We ran GGA-PBEsol on SnRuPb2O6 (C2/m) and found that its ΔEf is -1.23 eV/atom.

We ran r²SCAN on TiZrCa2O6 (Pmm2) (remark: doubtful: it includes the strain energy of another functional's geometry) and found that its ΔEf is -3.44 eV/atom.

We ran PBE+U on MnPdNa3O4 (Cmcm) and found that its ΔEf is -1.59 eV/atom.

When PtCu2Al (C2/m) is calculated with GGA-PBE, the ΔEf is -0.41 eV/atom.

When Ni5CrMg2B2 (P4/mbm) is calculated with GGA-PBE, the ΔEf is -0.20 eV/atom.

We ran DFT-LDA on Cd3Nb2Sb4 (P-43m) (remark: doubtful: it includes the strain energy of another functional's geometry) and found that its ΔEf is 0.38 eV/atom.

We ran DFT-LDA on ordered Ga0.5Al0.5Bi (P3m1) (remark: doubtful: it includes the strain energy of another functional's geometry) and found that its ΔEf is 0.06 eV/atom.

We ran PET-OMat-S (machine-learned potential) on Pb3CdTe4 (I4/mmm) and found that its ΔEf is -0.36 eV/atom.

When ordered GaSe0.25S0.75 (Pm) is calculated with PET-OMat-S (machine-learned potential), the ΔEf is -0.56 eV/atom.

We ran vdW-DF-C09 on ordered TiS0.5Se1.5 (P-3m1) (ordered, space group P-3m1, 12% unlike pairs) and found that its ΔEf is -1.35 eV/atom.

When PtIr3SiGe3 (Pm) is calculated with r²SCAN (remark: doubtful: it includes the strain energy of another functional's geometry), the ΔEf is -0.48 eV/atom.

When Co5Ca2C4 (Fmmm) is calculated with GGA-PBE, the ΔEf is 0.00 eV/atom.

When ordered Hf0.5Zr0.5N (C2) is calculated with rev-vdW-DF2 (remark: doubtful: it includes the strain energy of another functional's geometry), the ΔEf is -1.97 eV/atom.

We ran GGA-PBE on ordered CuS0.5Se0.5 (P3m1) and found that its ΔEf is -0.16 eV/atom.

When HfZrBa2O6 (P4/mmm) is calculated with SevenNet-0+D3(BJ) (machine-learned potential), the ΔEf is -3.43 eV/atom.

We ran GGA-PBEsol on AlNiMn6C2 (P4/mmm) and found that its ΔEf is -0.08 eV/atom.